DFT results

CuSr$_{2}$O$_{2}$ClBr (I4mm) | DFT (PBEsol) | formation energy from the elements -2.11 eV atom⁻¹
K$_{3}$B$_{6}$O$_{10}$Br (R3m), Na$_\text{K}$, 1 in 6 | r2SCAN meta-GGA | substitution energy E$_{sub}$ 0.45 eV
Ti9Ge2Te16 (C2/m), middle pair | r2SCAN meta-GGA | mean density of states in a window of roughly ±0.4 eV centred on E$_{F}$ 0.473 states/eV per atom
double perovskite UMgBa$_{2}$O$_{6}$, H$_\text{O}$, 1 in 18 | r2SCAN meta-GGA (remark: doubtful: it includes the strain energy of another functional's geometry) | substitution energy E$_{sub}$ 4.12 eV